Computed values

Within r2SCAN, AuBe5 (space group F-43m, no. 216) is found to have an average QTAIM charge of Au of -3.23 e and an average QTAIM charge of Be of 1.42 e.

ZrTi2Ni2Pd2As4 (space group Pm, no. 6) was studied in r2SCAN, where its average QTAIM charge of Zr equals 1.64 e, its average QTAIM charge of Ti equals 1.46 e, its average QTAIM charge of Ni equals -0.19 e, its average QTAIM charge of Pd equals -0.46 e and its average QTAIM charge of As equals -0.82 e.

Within r2SCAN, Ba2AgGa4Si3 (space group P-4m2) is found to have an average QTAIM charge of Ba of 1.23 e, an average QTAIM charge of Ag of -0.53 e, an average QTAIM charge of Ga of -0.03 e and an average QTAIM charge of Si of -0.60 e.

Within r2SCAN, BaPdNp2S4 (space group Cmcm, no. 63) is found to have an average QTAIM charge of Ba of 1.46 e, an average QTAIM charge of Pd of -0.12 e, an average QTAIM charge of Np of 1.82 e and an average QTAIM charge of S of -1.25 e.

KHfPS5 (space group C2/m, no. 12) was studied in r2SCAN+rVV10, where its average QTAIM charge of K equals 0.85 e, its average QTAIM charge of Hf equals 2.21 e, its average QTAIM charge of P equals 1.62 e and its average QTAIM charge of S equals -0.94 e.

C12H30N2O7 (space group R3, no. 146) was studied in r2SCAN+rVV10, where its average QTAIM charge of C equals 0.41 e, its average QTAIM charge of H equals 0.16 e, its average QTAIM charge of O equals -1.15 e and its average QTAIM charge of N equals -0.80 e.

Ti5Si (space group Cmmm, no. 65) was studied in r2SCAN, where its average QTAIM charge of Ti equals 0.39 e and its average QTAIM charge of Si equals -1.93 e.

Ni12PtSb3 (space group P4/mmm, no. 123) was studied in r2SCAN, where its average QTAIM charge of Ni equals -0.02 e, its average QTAIM charge of Pt equals -0.68 e and its average QTAIM charge of Sb equals 0.31 e.

Sc3AgN (space group Imma, no. 74) was studied in r2SCAN, where its average QTAIM charge of Sc equals 1.54 e, its average QTAIM charge of Ag equals -2.57 e and its average QTAIM charge of N equals -2.04 e.

LaRhAl4Ge2 (space group P4/mmm, no. 123) was studied in r2SCAN, where its average QTAIM charge of La equals 1.44 e, its average QTAIM charge of Rh equals -4.46 e, its average QTAIM charge of Al equals 1.69 e and its average QTAIM charge of Ge equals -1.86 e.

NH4BF4 (space group Pnma, no. 62) was studied in r2SCAN+rVV10, where its average QTAIM charge of N equals -1.14 e, its average QTAIM charge of H equals 0.51 e, its average QTAIM charge of B equals 2.52 e and its average QTAIM charge of F equals -0.86 e.

Within r2SCAN+rVV10, Ta2Te2Se (space group C2/m) is found to have an average QTAIM charge of Ta of 0.98 e, an average QTAIM charge of Te of -0.56 e and an average QTAIM charge of Se of -0.84 e.

Within r2SCAN+U, MgUF6 (space group Fm-3m, no. 225) is found to have an average QTAIM charge of Mg of 1.81 e, an average QTAIM charge of U of 2.91 e and an average QTAIM charge of F of -0.79 e.

Ba4AuN (space group Cmcm, no. 63) was studied in r2SCAN, where its average QTAIM charge of Ba equals 0.86 e, its average QTAIM charge of Au equals -1.59 e and its average QTAIM charge of N equals -1.86 e.

Sr2Pt (space group Fm-3m) was studied in r2SCAN, where its average QTAIM charge of Sr equals 1.21 e and its average QTAIM charge of Pt equals -2.42 e.

CaPt5Si2 (space group Immm, no. 71) was studied in r2SCAN, where its average QTAIM charge of Ca equals 1.47 e, its average QTAIM charge of Pt equals -0.87 e and its average QTAIM charge of Si equals 1.45 e.

Mn2Ti3Nb(PO4)6 (space group R3, no. 146) was studied in r2SCAN+U, where its average QTAIM charge of Mn equals 1.62 e, its average QTAIM charge of Ti equals 2.19 e, its average QTAIM charge of Nb equals 2.95 e, its average QTAIM charge of P equals 3.90 e and its average QTAIM charge of O equals -1.51 e.

TmCo3P2 (space group Pmmn, no. 59) was studied in r2SCAN, where its average QTAIM charge of Tm equals 1.66 e, its average QTAIM charge of Co equals -0.01 e and its average QTAIM charge of P equals -0.82 e.

Within r2SCAN, K2PbHgF6 (space group P4mm, no. 99) is found to have an average QTAIM charge of K of 0.91 e, an average QTAIM charge of Pb of 1.58 e, an average QTAIM charge of Hg of 1.30 e and an average QTAIM charge of F of -0.78 e.

Within r2SCAN, Ti4Ni3Pt2 (space group C2/m) is found to have an average QTAIM charge of Ti of 1.34 e, an average QTAIM charge of Ni of -0.66 e and an average QTAIM charge of Pt of -1.70 e.

Within r2SCAN+rVV10, Cs2CdGeCl6 (space group Fm-3m, no. 225) is found to have an average QTAIM charge of Cs of 0.88 e, an average QTAIM charge of Cd of 1.21 e, an average QTAIM charge of Ge of 1.22 e and an average QTAIM charge of Cl of -0.70 e.

Within r2SCAN, AuSn4SeS2 (space group P2/m, no. 10) is found to have an average QTAIM charge of Au of -0.87 e, an average QTAIM charge of Sn of 0.94 e, an average QTAIM charge of Se of -0.91 e and an average QTAIM charge of S of -0.99 e.

Within r2SCAN, Lu3NiGa5 (space group P-62m, no. 189) is found to have an average QTAIM charge of Lu of 1.52 e, an average QTAIM charge of Ni of -0.90 e and an average QTAIM charge of Ga of -0.73 e.

Y2HfSe5 (space group Pnma, no. 62) was studied in r2SCAN, where its average QTAIM charge of Y equals 1.96 e, its average QTAIM charge of Hf equals 2.09 e and its average QTAIM charge of Se equals -1.20 e.

Within r2SCAN, ScHfAg (space group C2/m, no. 12) is found to have an average QTAIM charge of Sc of 1.38 e, an average QTAIM charge of Hf of -0.28 e and an average QTAIM charge of Ag of -1.10 e.

Within r2SCAN, Cu5Au (space group Cmmm) is found to have an average QTAIM charge of Cu of 0.12 e and an average QTAIM charge of Au of -0.59 e.

Within r2SCAN, Ag9In2Bi (space group P4/mmm, no. 123) is found to have an average QTAIM charge of Ag of -0.11 e, an average QTAIM charge of In of 0.44 e and an average QTAIM charge of Bi of 0.10 e.

Within r2SCAN, HgNb2O6 (space group C2/m, no. 12) is found to have an average QTAIM charge of Hg of 1.22 e, an average QTAIM charge of Nb of 2.81 e and an average QTAIM charge of O of -1.14 e.

P4O6Se (space group P2_1/c, no. 14) was studied in r2SCAN+rVV10, where its average QTAIM charge of P equals 2.42 e, its average QTAIM charge of O equals -1.57 e and its average QTAIM charge of Se equals -0.27 e.

monoclinic PbSeO4 was studied in r2SCAN, where its average QTAIM charge of Pb equals 1.58 e, its average QTAIM charge of Se equals 2.95 e and its average QTAIM charge of O equals -1.13 e.

Ba3Au2Sn2 (space group C2/m) was studied in r2SCAN, where its average QTAIM charge of Ba equals 1.26 e, its average QTAIM charge of Au equals -0.89 e and its average QTAIM charge of Sn equals -1.00 e.

Tb2RhSi3 (space group P6_3/mmc, no. 194) was studied in r2SCAN, where its average QTAIM charge of Tb equals 1.61 e, its average QTAIM charge of Rh equals -1.43 e and its average QTAIM charge of Si equals -0.60 e.